First-principles data

Calculations on an O atom (bonded to 2 In and 1 Ga; 2.73 Å from the defect) at an O vacancy (charge +2; the missing O was bonded to 1 In, 1 Ga and 1 Zn; nearest metals In at 2.3 Å, Zn at 2.4 Å, Ga at 2.8 Å, In at 3.1 Å and Ga at 3.4 Å) in amorphous InGaZnO₄ with a low mass density of 5.24 g cm⁻³ with r2SCAN (remark: such values missed their lab check; a learned potential made the glass) yield a C_Q(¹⁷O) of 4.84 MHz and a η_Q of 0.85.